DFT results

GFN1-xTB (tight binding) predicts that zinc-blende BAs has a G<sub>VRH</sub> of 128.9 GPa and a Hill Young's modulus E<sub>H</sub> of 304.0 GPa. Measurements on BAs (F-43m) find a shear modulus of 128 GPa (zincblende, single crystal, averaged) and a Young's modulus of 388 GPa (cubic, single crystal). PET-MAD-S 1.6 (machine-learned potential) predicts that Hf<sub>2</sub>ZrTiSi<sub>4</sub> (Pm) (+4.5% biaxial strain in the (001) plane) has a mean atomic volume of 18 Å³ per atom. DFT (LDA) gives WMoS<sub>2</sub>Te<sub>2</sub> (P-6m2) (remark: doubtful) a G<sub>VRH</sub> of 27.40 GPa, a Hill Young's modulus E<sub>H</sub> of 70.61 GPa, a C11 of 144.3 GPa, a C12 of 97.96 GPa, a C13 of 13.82 GPa and a C33 of 57.46 GPa. r2SCAN+rVV10 predicts that NbW<sub>3</sub>Se<sub>8</sub> (P-6m2) (+3% biaxial strain in the (0001) plane) has a lowest q = 0 optical phonon frequency ν<sub>opt</sub> (minus sign if imaginary) of 14.11 cm-1. DFT-HSE06 gives ordered Hf<sub>0.25</sub>Ti<sub>0.75</sub>S<sub>2</sub> (Cm) a computed lowest direct bandgap of 1.403 eV. AM05 predicts that GeCSi6 (Cm) has a density of states within about 0.2 eV of the Fermi energy of 0.093 states/eV per atom. SCAN gives TaVO<sub>5</sub> (P2<sub>1</sub>/m) (+4.5% shear strain between [100] and [010]) a computed lowest direct bandgap of 1.882 eV. MACE-MPA-0 (machine-learned potential) gives TaMo<sub>3</sub>C<sub>4</sub> (Pm-3m) a compression modulus of 360 GPa.